{"formula": "the second intermediate in the aqueous cleavage of the Sc-N bond of Sc(OH)2(H2O)-NHSc(OH)2(H2O) (a cluster model of ScN) by H3PO4", "case": "3 further explicit waters, etchant at 1 mol/L, a path on which the metal first binds the new group; at this point: with the bond whole and a new group other than water on the metal", "xc": "B3LYP-D4/C-PCM", "distance between the central Sc and the leaving N [Å]": 2.221}
{"formula": "CoH(PF3)2* fragmentation step giving CoH(PF3)* + PF3* on an Co(0001) slab", "xc": "r²SCAN+rVV10//rev-vdW-DF2", "remark": "the same calculation in rev-vdW-DF2 missed its lab check; an earlier saddle may be higher; the saddle is mainly another motion than the bond's breaking", "forward activation barrier from the adsorbed reactant [eV]": 0.28}
{"formula": "amorphous In-Ga-Zn oxide (In:Ga:Zn = 5:1:3)", "case": "O atom (bonded to 3 In and 1 Zn; 3.13 Å from the defect) at an O vacancy holding one H (charge -1; as H on metal; the missing O was bonded to 2 In, 1 Ga and 1 Zn; nearest metals In at 1.8 Å, In at 1.9 Å, In at 2.7 Å, In at 3.3 Å and Ga at 3.6 Å)", "xc": "DFT-r2SCAN", "remark": "not checked against measurements; a learned potential made the glass; it may ionize in a larger cell; metals trap two of the electrons, and in HSE06 such forms are almost never as stable as charge +1; without the cell's charged background, about 0.2 eV higher per unit of positive charge; with the core hole its sign may differ", "initial-state O 1s core-level shift (CLS) from the mean O binding energy in the defect-free film [eV]": 0.50, "initial-state oxygen 1s core-electron binding energy minus that of the same atom without the defect [eV]": 0.03}
{"formula": "hydrogenated a-Si containing 10 atomic percent hydrogen (represented by H12Si108)", "case": "one CH4 molecule, one simulation cell's bottleneck, ring of 16 Si atoms, centered 1.46 Å from the closest atom of the pristine glass, closest contact H···H = 1.82 Å", "xc": "transition-state theory on r²SCAN+rVV10", "remark": "not checked against measurements; a learned potential made the glass; uncertain by an order of magnitude or more; a real film may be far more permeable", "log₁₀ gas permeability in mol·m/(m²·s·Pa), that cell, dilute limit, 25 °C": -53.6, "log₁₀ gas permeability in mol·m/(m²·s·Pa), that cell, dilute limit, 200 °C": -39.5, "log₁₀ gas permeability in mol·m/(m²·s·Pa), that cell, dilute limit, 400 °C": -32.3}
{"formula": "gaseous tetramethylgermane (GeMe4)", "case": "C atom (bonded to 3 H and Ge; one of 4 alike), free gas-phase molecule", "xc": "PBEsol ΔSCF on r²SCAN+rVV10 geometries", "C 1s core-electron binding energy (CEBE) relative to vacuum after calibration to a single measured line [eV]": 289.82, "ΔE_B(C 1s) relative to C bound to 4 H in CH4(g) [eV]": -1.02}
{"formula": "As + Zr system (two neutral atoms in free space)", "case": "lowest potential curve found, separated-atom asymptote set to zero", "xc": "scalar-relativistic MP2", "remark": "not checked against measurements", "interatomic potential energy U(r) at r = 0.4 Å [eV]": 3923.3, "interatomic potential energy U(r) at r = 0.45 Å [eV]": 2814.9, "interatomic potential energy U(r) at r = 0.5 Å [eV]": 2090.5, "interatomic potential energy U(r) at r = 0.6 Å [eV]": 1116.9, "interatomic potential energy U(r) at r = 0.7 Å [eV]": 630.3, "interatomic potential energy U(r) at r = 0.8 Å [eV]": 382.4}
{"formula": "Nb at the (530)[001] Σ17 symmetric tilt GB in bcc Mo", "case": "solute on the most highly compressed Mo site, 0.87 nm² of boundary per solute atom", "xc": "DFT-r2SCAN", "remark": "this method missed its lab check", "impurity segregation energy with respect to the substitutional position in bulk Mo (negative = attractive) [eV]": 0.28}
{"formula": "clean Ru(0001) surface", "case": "reaction HfI4 → HfI3* + I* at a full inhibitor layer of trimethoxy(propyl)silane (bound by Si(nPr)(OMe)3 → SiC6H15O3* + ½ H2; 1.9 per nm²), less one molecule per cell,, simulation cell cross-section 1.57 nm²", "xc": "r²SCAN+rVV10", "remark": "not checked against measurements", "adsorbed-product state energy with respect to the isolated reactants [eV]": -5.09}
{"formula": "Ge(111), with one H on each top Ge atom, after replacing 0.8 H per nm² by I", "case": "reaction H(surface) + 1/2 I2(g) → I(surface) + 1/2 H2(g), 1.25 nm² cell", "xc": "r²SCAN+rVV10", "remark": "this method missed its lab check on metals", "average reaction energy from zero to this coverage [eV]": -1.12}
{"formula": "gaseous CoCp(C2Me2)(CO)", "case": "C2Me2: 2-butyne", "xc": "PBE0-D3(BJ)", "total dipole moment [D]": 1.68, "energy of the highest-lying occupied molecular orbital [eV]": -5.77, "calculated HOMO-LUMO energy gap [eV]": 5.29, "zero-point correction [kJ mol⁻¹]": 472.2, "absolute entropy at 298 K (standard state) [J/(mol K)]": 465, "strongest infrared absorption peak, harmonic wavenumber [cm^-1]": 2091}
{"formula": "zinc-blende GaP", "sg": "F-43m", "case": "O_P, defect charge -1, concentration 1e20 cm⁻³, carrier-phonon scattering not included", "xc": "HSE06 (partly with r²SCAN force constants) + T-matrix and Boltzmann transport", "remark": "the same calculation in r2SCAN missed its lab check on dopants that give free carriers; from a small supercell, whose images affect the defect strongly", "average inverse relaxation time for phonon-defect scattering at 0.5 THz (mass term only) [ns⁻¹]": 0.00040, "average inverse relaxation time for phonon-defect scattering at 1 THz (mass term only) [ns⁻¹]": 0.0067, "average inverse relaxation time for phonon-defect scattering at 1.5 THz (mass term only) [ns⁻¹]": 0.038, "average inverse relaxation time for phonon-defect scattering at 2 THz (mass term only) [ns⁻¹]": 0.14, "average inverse relaxation time for phonon-defect scattering at 3 THz (mass term only) [ns⁻¹]": 1.4}
{"formula": "Ba-doped SrTiO3 perovskite (3 Ba replacing Sr per 4 f.u.)", "case": "lowest arrangement found, (110) film at +2% biaxial strain, space group Pm, pseudocubic axes a ≤ b", "xc": "DFT-PBEsol", "remark": "not checked against measurements; for one orientation of the dopants; omits the quantum motion that keeps real SrTiO3 non-polar; includes local shifts around the defects", "average polar shift of Ti in the a direction [Å]": 0.108, "average polar shift of Ti in the b direction [Å]": 0.108, "average polar displacement of Ti along c [Å]": 0.145}
{"formula": "t-ZrO2 (P42/nmc)", "case": "epitaxially strained to the (111) plane of the polar phase at +1% biaxial strain, in its own lowest-energy orientation", "xc": "r²SCAN+rVV10", "remark": "not checked against measurements", "average ion-clamped dielectric constant ε_∞": 5.09}
{"formula": "NH2/NH-terminated amorphous Si3N4 (4.3 NH2/nm², 4.3 NH/nm²)", "case": "1-hexyne adsorbed, 1.16 nm² slab cell, gas phase at 10 Pa", "xc": "transition-state theory on rev-vdW-DF2//r²SCAN+rVV10", "remark": "not checked against measurements; one patch of a glass that a learned potential made; the slab has a lower form", "log10 of the equilibrium site occupancy (fraction of sites) by the intact molecule at 250 °C, neglecting reactions": -7.0}
{"formula": "AlN:Hf with compensating cation vacancies, layered hexagonal with the layers fixed flat, cation-site fractions 6.25% Hf and 2.08% vacant", "case": "stress-free, Al44Hf3N48 SQS supercell, one configuration", "xc": "DFT (LDA)", "remark": "not checked against measurements", "ΔE relative to wurtzite [meV per formula unit]": 139.3}
{"formula": "polar o-ZrO2 with 12.5% of the cations replaced by Ce", "case": "stress-free, Zr28Ce4O64 SQS supercell, one configuration", "xc": "DFT (LDA)", "lattice parameter a [Å]": 5.243, "unit-cell parameter b [Å]": 5.068, "lattice parameter c [Å]": 5.092}
{"formula": "InGaZnO4 (amorphous, low density, 5.53 g/cm³)", "case": "Ga atom (neighbours O at 1.86, 1.86 and 1.89 Å; nearest metal Zn at 3.18 Å; 1.78 Å from the defect) with the most spin in its sphere at an O vacancy (charge +1; the missing O was bonded to 2 In and 1 Ga; nearest metals Ga at 1.8 Å, In at 2.4 Å, In at 3.0 Å, Zn at 3.1 Å and In at 3.4 Å)", "xc": "HSE06 on r²SCAN geometries", "remark": "not checked against measurements; a learned potential made the glass; it may ionize in a larger cell; this method's Ga and In couplings were 30 to 70% too small in two measured radicals; the isotropic part lacks core polarization; this form is never the stable one in HSE06", "⁶⁹Ga isotropic hyperfine coupling constant [MHz]": 2448, "⁶⁹Ga hyperfine tensor eigenvalue closest to zero [MHz]": 2382, "⁶⁹Ga hyperfine principal value (intermediate in magnitude) [MHz]": 2385, "⁶⁹Ga hyperfine principal value (largest in magnitude) [MHz]": 2577}
{"formula": "OH-terminated amorphous SiO2 (4.1 OH nm⁻²)", "case": "tricarbonyl(trimethylenemethane)ruthenium adsorbed on a full inhibitor layer of 1,2,4-triazole (bound by triazole + OH* → C2H2N3* + H2O; 3.4 per nm²), less one molecule per cell,, 1.45 nm² slab cell, gas phase at 10 Pa", "xc": "transition-state theory on HSE06-D3(BJ)//r²SCAN+rVV10", "remark": "not checked against measurements; one patch of a glass that a learned potential made; the slab has a lower form; with estimated vibrations", "log10 of the equilibrium site occupancy (fraction of sites) by the intact molecule at 250 °C, neglecting reactions": -7.8}
{"formula": "gaseous Ge(GeH3)Cl3", "case": "name: trichloro(germyl)germane", "xc": "ωB97M-V//ωB97X-D3(BJ)", "cation relaxation energy (E_relaxed − E_neutral geometry) [eV]": -0.74, "change in anion energy upon geometry optimization from the neutral structure [eV]": -1.27}
{"formula": "Gd-substituted Al0.83Sc0.17N in the zinc blende structure, with a Gd cation site fraction of 12.5%", "case": "stress-free, Al34Sc8Gd6N48 SQS supercell, one configuration", "xc": "r²SCAN+rVV10", "volume per cation site [Å^3]": 23.76}
{"formula": "substrate-free Hf0.5Zr0.5O2 film 2 cation layers thick, cut parallel to the (-111) plane of the monoclinic P21/c crystal", "case": "alternating Hf and Zr planes, 4 O per surface per 44 Å² cell replaced by 2 F each", "xc": "r²SCAN+rVV10", "remark": "not checked against measurements; it may have no barrier to the lower form; only metastable", "average cation Bader charge in cation layer 1 (counted from the surface with the higher vacuum level) [e]": 2.74, "average cation Bader charge in cation layer 2 (counted from the surface with the higher vacuum level) [e]": 2.74}
{"formula": "hexagonal BN", "case": "nearest-neighbor B_N–H_i pair, at the experimental lattice constant, q = -1, point group Cs", "xc": "DFT-PBEsol", "defect bond length d_B-H (shortest) [Å]": 1.226}
{"formula": "4H-SiC", "sg": "P63mc", "case": "interstitial Mo, net spin 2 μB at charge +2 and 1 μB at charge +1", "xc": "DFT-r2SCAN", "remark": "the spin is unsure", "mass-weighted displacement ΔQ between charge states +2 and +1 [amu^½ Å]": 0.59, "max. atomic displacement, +2/+1 [Å]": 0.04}
{"formula": "H-capped Si(111) with H bonded 1:1 to the top-layer Si atoms", "case": "surface Si atom (bonded to H and 3 Si, and to Mo of the adsorbate; level with the adsorbate-free surface's top heavy atom) beside reacted MoO2Cl2 (split into Cl2MoO (on H and Si) and O (on Si)), adsorption density 0.87 nm⁻²", "xc": "r²SCAN+rVV10", "remark": "other products may be lower", "interatomic distance between bonded Si and H atoms [Å]": 1.69, "d_min(Si–Si) [Å]": 2.31, "longest Si–Si bond length [Å]": 2.36, "surface–adsorbate Si–Mo bond length [Å]": 2.61}
{"formula": "OH-terminated amorphous HfO2 (6.7 OH nm⁻²)", "case": "reaction PCl3 → PCl2* + Cl*, 1.19 nm² slab cell, gas phase at 10 Pa", "xc": "transition-state theory on r²SCAN+rVV10", "remark": "this method missed its lab check on sticking probabilities; an unconfirmed saddle; one patch of a glass that a learned potential made; other bonds change too; the product can fall back, so it assumes a further step that takes 1 s; with estimated vibrations", "log10 of the net turnover frequency in s⁻¹ at 150 °C, neglecting competing reactions": 3.6, "log10 of the net turnover frequency in s⁻¹ at 250 °C, neglecting competing reactions": 2.7, "log10 of the net turnover frequency in s⁻¹ at 350 °C, neglecting competing reactions": 2.0, "log10 of the net turnover frequency in s⁻¹ at 450 °C, neglecting competing reactions": 0.9}
{"formula": "bare RuAl(110)", "case": "surface Ru atom (bonded to 6 Al and 4 Ru, and to Ti of the adsorbate; level with the adsorbate-free surface's top heavy atom) beside reacted TiBr4 (split into Br3Ti (on Al and Ru) and Br (on Ru)), coverage 1.00 per nm²", "xc": "PBEsol ΔSCF on r²SCAN+rVV10 geometries", "remark": "its lab check passed, but had no case like this; its calibration, in a metal, may not carry over; other products may be lower", "Ru 3d5/2 core-electron binding energy (CEBE) from E_F on a scale anchored to one measured line [eV]": 279.15}
{"formula": "amorphous Ta2O5 surface with a coverage of 4.7 OH/nm²", "case": "etch step *Ta + *OH + HF(g) → *Ta-F + H2O(g) (HF turning OH into H2O), at a site with one Ta that starts bonded to O at 1.88, O at 1.93, O at 1.98, O at 2.01, O at 2.02 and O at 2.14 Å, 1.27 nm² cell", "xc": "r²SCAN+rVV10", "remark": "one patch of a glass that a learned potential made; the saddle covers only a later part of the step; the surface is metastable, as it has a lower form; charges from the smooth valence density", "QTAIM charge of the reacting O atom in the transition state [e]": -1.29, "QTAIM charge of the reacting F atom in the transition state [e]": -0.80, "QTAIM charge of the reacting H atom in the transition state [e]": 0.71}
{"formula": "monoclinic P21/c HfO2 co-doped with Y (3.12%) and Nb (3.12%) on the cation sublattice", "case": "stress-free, Hf30YNbO64 SQS supercell, one configuration", "xc": "HSE06 on r²SCAN+rVV10 geometries", "remark": "not checked against measurements", "highest occupied energy level vs. that of the polar Pca2_1 polymorph, aligned on the anions [eV]": 0.03, "E_CBM − E_CBM(polar Pca21 phase), aligned at the anions [eV]": -0.08}
{"formula": "pristine MgO(100) after adsorption of 11.4 HBr/nm²", "case": "removal of one surface atom as H2O(g), 1.41 nm^2 surface supercell", "xc": "rev-vdW-DF2//r²SCAN+rVV10", "remark": "not checked against measurements; a rebuilt layer, which a real surface needn't reach; an upper bound", "removal energy at the easiest site found, with any ligands taken from the surface [eV]": 0.90}
{"formula": "clean Al(111) surface", "case": "C atom (bonded to 3 H and C) of intact adsorbed EtOH, adsorption density 0.91 nm⁻²", "xc": "PBEsol ΔSCF on r²SCAN+rVV10 geometries", "remark": "its lab check passed, but had no case like this; the hole is probably overscreened in this small cell", "C 1s core-electron binding energy (CEBE) from E_F on a scale anchored to one measured line [eV]": 285.98}
{"formula": "a-InGaO (In:Ga = 1:5)", "case": "O atom (bonded to 1 In and 2 Ga; 3.04 Å from the defect) at interstitial H (charge -1; as a hydroxyl; nearest metals Ga at 2.4 Å, Ga at 2.4 Å, In at 2.5 Å, In at 2.6 Å and Ga at 3.0 Å)", "xc": "HSE06 on r²SCAN geometries", "remark": "such values missed their lab check; a learned potential made the glass; metals trap two of the electrons, and in HSE06 such forms are almost never as stable as charge +1", "C_Q(¹⁷O) [MHz]": 6.35}
{"formula": "a-InGaO (In:Ga = 1:1)", "case": "O atom (bonded to 3 In and 1 Ga; 3.01 Å from the defect) at an O vacancy (charge 0; the missing O was bonded to 1 In and 3 Ga; nearest metals In at 1.5 Å, Ga at 1.6 Å, Ga at 2.7 Å, Ga at 2.7 Å and Ga at 3.1 Å)", "xc": "LAK on r²SCAN geometries", "remark": "such values missed their lab check; a learned potential made the glass; includes a lasting rearrangement of the glass", "C_Q(¹⁷O) [MHz]": 4.10}